DFT results

The (101) surface of t-hafnium dioxide (thickness t = 14.6 Å) was studied in HSE06, where its calculated bandgap equals 5.90 eV. Experimentally, bulk HfO2 (amorphous) has a band gap of 5.7 eV (electron energy loss spectroscopy).

Within r2SCAN, the (010) surface of Sr5Si4 (C2/m, no. 12) (thickness t = 7.2 Å) is found to have a calculated bandgap of 0.00 eV.

Within HISS, the (001) surface of α-silver metavanadate (thickness t = 7.9 Å) is found to have a calculated bandgap of 3.74 eV.

NiPt3Co4 (Immm, no. 71) was studied in HSE06, where its calculated bandgap equals 0.00 eV.

Within HSEsol, the (101) surface of Rh4MnHf5 (P4/mmm, no. 123) (thickness t = 9.4 Å) is found to have a calculated bandgap of 0.00 eV.

Within WC, marcasite-type ruthenium diphosphide is found to have a calculated bandgap of 0.46 eV. Experimentally, RuP2 (Pnnm) has an optical gap of 0.8 eV (300 K, direct).

Within HSE06, Y4SeS3Te2 (C2, no. 5) is found to have a calculated bandgap of 2.49 eV.

Within SCAN+rVV10, ZrInSeS (R3m) is found to have a calculated bandgap of 0.00 eV.

Within GAM, the (010) surface of Mg2BaS3 (Immm, no. 71) (thickness t = 12.9 Å) is found to have a calculated bandgap of 2.06 eV.

Within r2SCAN, the (110) surface of Al2Co3W (P4/mmm, no. 123) (thickness t = 5.8 Å) is found to have a calculated bandgap of 0.00 eV.

The (10-11) surface of Ga2Pt2Rh (P-3m1, no. 164) (thickness t = 8.8 Å) was studied in mTASK, where its calculated bandgap equals 0.00 eV.

A (11-20)-oriented film of SnIn2SrO6 (around 11 Å in thickness, indices relative to the ordered structure's axes, outermost O exchanged for Se) was studied in WC, where its calculated bandgap equals 1.57 eV.

Within HISS, the (010) surface of CrNbTe5 (P21/m, no. 11) (thickness t = 9.3 Å) (remark: doubtful) is found to have a calculated bandgap of 0.29 eV.

The (10-10) surface of Ti3Co2Au3 (P-62m) (11.8 Å film) was studied in HSEsol, where its calculated bandgap equals 0.00 eV.

A (11-20) film of Ba4CaTe5 (about 10 Å thick ({110} on the underlying cubic axes), with Pb for the outermost Ba) was studied in HISS, where its calculated bandgap equals 1.50 eV.

The (11-20) surface of Al3Pt4Sc (R-3m, no. 166) (thickness t = 4.3 Å) was studied in HSE12s, where its calculated bandgap equals 0.00 eV.